Computed values

crystal  space group  method  remark  net moment [μB per atom]
Sc2Ti2N3  No. 12  DFT (r2SCAN)  -  0.0
ZnNi3O4  No. 139  r2SCAN+U  -  0.0
NiTi2V2N3  No. 59  DFT (r2SCAN)  -  0.0
Mn2Sc2S5  No. 10  r2SCAN+rVV10  -  0.0
SrNiAg  No. 139  DFT (r2SCAN)  -  0.0
ThFe3Ni2  No. 191  DFT (r2SCAN)  -  1.3
emplectite BiCuS2  -  r2SCANh  -  0.0
Mg2CrAu  No. 123  DFT (r2SCAN)  -  0.4
holmium orthoniobate  No. 13  DFT (r2SCAN)  4f moments left out  0.0
cobalt monophosphide  No. 194  r2SCAN+rVV10  -  0.0
AgTiO2  No. 194  r2SCAN+U  -  0.0
YZn2AlSe5  No. 160  optB86b-vdW  -  0.0
LaCu2InO5  No. 1  DFT (r2SCAN)  -  0.0
Mn2TiO6  No. 4  r2SCAN+U  -  0.0
CuCdO2  No. 88  r2SCAN+U  the magnetic order is undecided  0.0
NaTaWN4  No. 129  DFT (r2SCAN)  -  0.0